{"compound": "TaO(PO4)", "space_group": "Pna21", "method": "r²SCAN", "net spin moment [μ_B/atom]": 0.00}
{"compound": "CaAu₂Al₂", "space_group": "P4/nmm, tetragonal", "system": "element: Ca", "method": "PET-MAD, harmonic (on a structure that the potential relaxed and DFT didn't)", "frequency of the softest zone-centre optic mode with a machine-learning interatomic potential (negative when imaginary) [cm-1]": 47, "ω_max(Γ) (MLIP, no LO-TO splitting) [cm-1]": 325, "MLIP-predicted frequency of the softest cell-doubling mode (negative for an unstable mode) [cm-1]": 30, "most negative phonon frequency (MLIP, 0 if no imaginary modes) [cm-1]": 0, "maximum phonon frequency (machine-learning potential) [cm-1]": 327, "⟨ω_ph⟩ (ML potential) [cm-1]": 166}